Calculated properties

Within RPBE//PBE0-D3(BJ), the gas-phase reaction Ni(tmeda)Cl2 → NiCl2 + tmeda (tmeda: tetramethylethylenediamine) (remark: not checked against measurements) is found to have a reaction enthalpy Δ$_{r}$H at T = 298 K of 112.2 kJ mol⁻¹. Within CCSD(T)//ωB97X-D3(BJ), gaseous Zn(SMe)2 (name: bis(methanethiolato)zinc) (remark: not checked against measurements) is found to have a vertical IE of 8.97 eV, an ionization energy (adiabatic) of 8.75 eV, an AEA of 0.59 eV and a vertical detachment energy (VDE) of the anion of 1.63 eV. a zero-bias junction of FE Hf$_{0.5}$Zr$_{0.5}$O$_{2}$(001) (Pca2_1) with Ta-terminated TaN(111) on both sides (8 cation planes thick, ordered alloy, rock-salt TaN strained to fit the film, abrupt single-domain model, polarization counted from cubic fluorite, polarized from bottom to top, with one O moved from the film's outermost layer into the electrode at the bottom interface, one per 79 Å², neutral cell, planes counted from the interface that the polarization points away from) was studied in r2SCAN+rVV10 (remark: not checked against measurements; an electrode reconstructed; the defect is spread over several sites), where its ΔE$_{band}$ relative to E$_{F}$ at cation plane no. 7 (defective − defect-free) equals 0.00 eV and its ΔE$_{band}$ relative to E$_{F}$ at cation plane no. 8 (defective − defect-free) equals 0.01 eV. a-In-Ga-Zn-O (In:Ga:Zn = 1:2:1) containing an H_i defect was studied in DD-PBE0 (remark: a learned potential made the glass; not checked against measurements), where its width (standard deviation) of the distribution of (+1/-1) transition levels over sites (charge -1 limited to the hydride form) equals 0.25 eV.